DFT results

Compound & Functional & Remark & Log10 of the desorption rate constant in s⁻¹ (200 °C) & Log10 of the desorption rate constant in s⁻¹ (300 °C) & Log10 of the desorption rate constant in s⁻¹ (400 °C) \\
\hline
Mo((CH3)3CN)2(N(CH3)2)2 adsorbed on Mo(321) & detailed balance with unit sticking on rev-vdW-DF2 & this method missed its lab check on binding energies; some starts fell apart, so it may be short-lived & -26.3 & -17.7 & -11.7 \\
HCHO adsorbed on Ru(10-15) & detailed balance with unit sticking on r2SCAN+rVV10//rev-vdW-DF2 & the same calculation in rev-vdW-DF2 missed its lab check on binding energies & -4.6 & -0.9 & 1.6 \\